- rutile (titania), Mo substitutional on Ti (MoTi), charge -1, spin 3/2, about D2h symmetry, nucleus: Ti with 6 O at 1.92 to 2.00 Å, 3.56 Å from the atom with the most spin, mean of 4 alike: DD-PBE0 on HSE06 geometries (remark: hardly checked against measurements for such a metal; much of the isotropic part may be the PAW potential's error; the orbital term is left out, and may be large) ⁴⁷Ti isotropic hyperfine coupling constant -0.52 MHz